DFT results

Al-for-Ni substitution at the (110) twin interface in MnP-type NiSi, replacing Ni at the most open boundary site, coverage of one solute atom per 0.68 nm² by r²SCAN (remark: not checked against measurements) -> segregation energy relative to a substitutional site in bulk NiSi (negative = favorable segregation) -0.66 eV